{"formula": "H diffusion along the Σ5 (001) twist GB in fcc Cu", "xc": "RPBE", "remark": "the same calculation in r2SCAN missed its lab check", "interstitial H Em ∥ [310] [eV]": 0.22, "interstitial H Em ∥ [-130] [eV]": 0.22}
{"formula": "H diffusion along the coincidence interface of Ru(0001) with TiN(001)", "case": "coincidence-site match of 16:11 surface cells, θ = 4.3°, TiN strain 3.1%, -0.2%", "xc": "DFT (PBEsol)", "remark": "the same calculation in r2SCAN missed its lab check; an idealized interface", "interstitial H Em ∥ [2-1-10] [eV]": 0.52, "interstitial H Em ∥ [01-10] [eV]": 0.52}